Compound & Space group & Case & Theory & Result \\
\hline
Mn$_2$FeAs & F$\bar{4}$3m & under uniaxial strain of +1% in the [111] direction & PBEsol+DMFT & largest lasting moment of a d shell in the paramagnet 2.799 μB; largest instantaneous moment of a d shell 3.098 μB \\
PdPtCu2O4 & P2/m & -1% uniaxial strain along [001] & PBEsol+DMFT & largest lasting moment of a d shell in the paramagnet 0.555 μB; largest instantaneous moment of a d shell 0.972 μB; mass enhancement of the quasiparticles 2.051 \\